We ran r²SCAN+rVV10 on a loss peak (mostly the antisymmetric N-H stretch of weakly hydrogen-bonded NH2 bonded to Si; the higher in wavenumber of 2 such) in the infrared difference spectrum (after less before, reacting groups only, field normal to the surface, 20 cm-1 line width) of the step N-H* + HfCl4 → N-HfCl3* + HCl on α-cristobalite SiO2(101) with a surface NH2 density of 4.9 nm⁻² (A_cell = 1.6 nm²) (remark: not checked against measurements; one of several forms of this termination; the product may have lower forms) and found that its decrease in IR intensity per cell (single-line equivalent, matched by peak height) is 18 km/mol. We ran r²SCAN+rVV10 on a loss peak (mostly the Ge-H stretch of GeH bonded to three Si) in the infrared difference spectrum (after less before, reacting groups only, field normal to the surface, 20 cm-1 line width) of the step H* + H* → H2(g) (at two bonded surface atoms (Si-H and Ge-H)) on Si(110):H (A_cell = 1.3 nm²) (remark: not checked against measurements; this method's intensities are noisy on Si and Ge, and weak ones by twofold or more; the product may have lower forms) and found that its decrease in IR intensity per cell (single-line equivalent, matched by peak height) is 14 km/mol.